{"formula": "monoclinic ZrO₂", "case": "(Si_Zr + Si_Zr) complex, defect charge 0, C1 point symmetry", "xc": "r2SCAN", "⟨d(Si–O)⟩ over 4 neighbours for the defect's Si with the shorter nearest O separation (72-site supercell, one k-point) [Å]": 1.652, "mean Si–O distance (3 O neighbours) at the defect Si with the longer distance to its nearest O, 72-site cell, 1 k-point [Å]": 1.786, "net spin magnetic moment [Bohr magnetons]": 0}